Calculated properties

Task: estimate the r2SCAN meta-GGA result for tetragonal SrTiO3 (I4/mcm, No. 140).
Answer: ρ 5.11 g/cc
In experiments on SrTiO3 (tausonite, cubic perovskite, Pm-3m), the density is 5.12 g/cm³.

Q: What does r2SCAN meta-GGA give for LaMgAu2Al2 (P-3m1)?
A: The reflectivity (450 nm) is 50 %, the reflectivity (550 nm) is 50 %, the reflectivity (633 nm) is 48 % and the reflectivity (650 nm) is 49 %.

Q: What does r2SCAN+rVV10 give for CaIn8Bi6 (R-3)?
A: The E_form is -0.09 eV atom⁻¹.

Q: What does r2SCAN meta-GGA give for LiAuAl (P63/mmc)?
A: The imaginary part of the dielectric constant due to interband transitions at 3 eV is 7.7 and the imaginary part of the dielectric constant due to interband transitions at 5 eV is 3.7.

Q: What does r2SCAN+rVV10 give for rhombohedral Sn2AsTe (R-3m, No. 166)?
A: The main component Vzz of the EFG tensor at Sn is 1.35 ×10²¹ V/m², the Sn quadrupolar asymmetry parameter ηQ is 0.00, the main component Vzz of the EFG tensor at As is -0.91 ×10²¹ V/m², the As quadrupolar asymmetry parameter ηQ is 0.00, the magnitude of e²qQ/h at the As site is 6.82 MHz and the As NQR frequency ν_NQR (highest line) is 3.41 MHz.

Task: estimate the r2SCAN meta-GGA result for hexagonal Ba3Sc2TeO9 (P6_3mc, No. 186).
Answer: Te 5p orbital occupancy per atom 1.2, centroid of the occupied Te 5p PDOS (E_VBM = 0) -5.12 eV, O 2p orbital occupancy per atom 5.1 and centroid of the occupied O 2p PDOS (E_VBM = 0) -1.79 eV

Q: What does r2SCAN+U+rVV10 give for triclinic Cu2PuCl8 (P-1, No. 2)?
A: The shortest Cu–Cl bond length is 2.25 Å and the shortest Pu–Cl bond length is 2.55 Å.

Q: What does r2SCAN+rVV10 give for GeF2 (Pnma)?
A: The average electron effective mass is 0.98 mₑ.

Task: estimate the r2SCAN meta-GGA result for cubic GaW4S8 (F-43m, No. 216).
Answer: average volume per atom 17.9 Å^3/atom

Q: What does HSE06 hybrid DFT give for LaAsTe (P4/nmm)?
A: The computed fundamental gap including spin–orbit effects is 0.00 eV.

Q: What does r2SCAN shifted to the HSE06 gap give for PrNdO2(CN2) (P3m1)?
A: The RI (long-wavelength limit) is 1.97, the optical dielectric constant is 3.87, the refractive index at a wavelength of 589 nm is 2.01, the static electronic birefringence is 0.294, the birefringence (λ = 589 nm) is 0.323 and the νd is 34.

Q: What does r2SCAN meta-GGA give for K2SrP2O6 (C2/m)?
A: The E_form is -2.63 eV atom⁻¹.